{"compound": "Ti3SiC2", "space_group": "P63/mmc", "system": "O trapped at a vacancy of Ti, the lowest of the inequivalent Ti sites, O next to 3 Ti, one Si atom moved from its own site to a site of Ti", "method": "PBEsol on rescaled r2SCAN geometries", "remark": "not checked against measurements; the lowest interstitial has a host atom off its site, which may take a high barrier to reach; the lone vacancy reconstructs, with one Si atom moved from its own site to a site of Ti", "Eb of interstitial O to the vacancy (no ZPE, Eb > 0 for attraction) [eV]": 1.31, "Eb(O–vacancy) for interstitial O (positive = bound, incl. r²SCAN ZPE) [eV]": 1.29}